compound  space group  functional  calculated band gap [eV]
NaSrZrSbO6  F-43m  DD-r2SCANH with spin-orbit coupling  6.92
Cr3N2  R-3c  r2SCAN  0.00
BiSb7Te12  C2/m  HSE06  0.48
Sr2NCl  R-3m  HSE06  2.88
anti-ThCr2Si2-type La2BiO2  -  r2SCAN+rVV10  0.00
K2Ca4Si8O21  P-1  HSE06  6.39
Mg2TiO4  C2/m  r2SCAN  3.11
MgTc  Pm-3m  LDA  0.00
CaBi2Ta2O9  I4/mmm  HSE06  3.44
LiCrBr4  P2/c  HSE06  2.94
SrCaSi  Pnma  optB86b-vdW  0.41
CdGaSbS  R3m  HSE06+D3  0.97